DFT results

Formula; Space group; System; Theory; Result
C22H8S6; P-1; at 0.5 GPa; HISS; "computed smallest direct gap 1.409 eV; hole mass (harmonic mean over directions) 3.969 m_e"
Li₂YAsO₄; P2/m; -; HSE06; "computed smallest direct gap 3.223 eV; median energy of the optical transitions 7.441 eV"